Hg1 S2 Se1 Te2 Zn4 (R3m) was studied in PBE+D3 (remark: doubtful: it includes the strain energy of another functional's geometry), where its mixing enthalpy with respect to R3m HgZn4Se3Te2 and R3m HgZn4S3Te2 equals 4.480 meV/atom.